Computed values

Within HSE06 hybrid DFT, Ag substituting for In in zinc-blende InAs [F-43m] (1 in 16) (remark: doubtful: it includes the strain energy of another functional's geometry) is found to have a substitution energy of 2.60 eV.
Within DFT (PBEsol), substitutional lithium on the germanium site (site 1 of 2) in GeS2 [Fdd2, orthorhombic] (1/12 substitution) (remark: doubtful: this method may have relaxed the cell to another structure than the given one) is found to have a substitution energy of 1.60 eV.
Substitutional cadmium on the aluminum site (site 1 of 3) in RuCu4Al10 [I4/mmm, tetragonal] (1/20 substitution) was studied in HSE06 hybrid DFT, where its substitution energy equals 0.74 eV.
Within r2SCAN+D3(BJ)-ATM+SOC, Ba substituting for K in KNaCd2Sb2 [P-3m1] (1 in 4) (remark: doubtful: it includes the strain energy of another functional's geometry) is found to have a substitution energy of -0.99 eV.
Substitutional indium on the tin site in CaLa2CSn [P2/m, monoclinic] (1/6 substitution) was studied in HSE06 hybrid DFT (remark: doubtful: it includes the strain energy of another functional's geometry), where its substitution energy equals 1.20 eV.
Within DFT-LDA, substitutional cadmium on the zinc site in ZnAl3 [C2/m, monoclinic] (1/9 substitution) (remark: doubtful: it includes the strain energy of another functional's geometry) is found to have a substitution energy of 0.38 eV.
Pt substituting for Pd in Ca3PdAg2 [P4/mmm] (1 in 4) was studied in PET-OMat-S (machine-learned potential), where its substitution energy equals -0.49 eV.
Within DFT (PBEsol), substitutional iridium on the cobalt site in FeCoPd6 [P4/mmm, tetragonal] (1/4 substitution) (remark: doubtful) is found to have a substitution energy of 0.30 eV.
Within SevenNet-l3i5 (machine-learned potential), substitutional niobium on the vanadium site in Ta2V3Mo [R-3m, rhombohedral] (1/12 substitution) is found to have a substitution energy of 0.41 eV.
Within DFT (PBEsol), Ru substituting for Ir (site 1 of 3) in Ir3PtGe4 [Pm] (1 in 12) is found to have a substitution energy of 0.37 eV.
Substitutional bromine on the sulfur site in KLiS [P63/mmc, hexagonal] (1/8 substitution) was studied in WC (remark: doubtful: it includes the strain energy of another functional's geometry), where its substitution energy equals 1.16 eV.
Within r2SCAN meta-GGA, substitutional potassium on the bismuth site (site 2 of 2) in rhombohedral BaBiO3 (1/8 substitution) is found to have a substitution energy of 0.83 eV.
Within DFT-LDA, P substituting for S in AgAuS [P21/m] (1 in 12) (remark: doubtful: it includes the strain energy of another functional's geometry) is found to have a substitution energy of 1.10 eV.
Within HSE06 hybrid DFT, Pd substituting for Mg in Mg3N2 [Ia-3] (1 in 24) is found to have a substitution energy of 3.82 eV.
Within r2SCAN meta-GGA, substitutional aluminum on the gallium site (next to 2 As and 2 Se) in AgGa3As2Se2 [P-4m2, tetragonal] (1/12 substitution) is found to have a substitution energy of -0.57 eV.
Within r2SCAN+rVV10, substitutional copper on the iron site in ScFe4P2 [P42/mnm, tetragonal] (1/16 substitution) (remark: doubtful: it includes the strain energy of another functional's geometry) is found to have a substitution energy of 0.29 eV.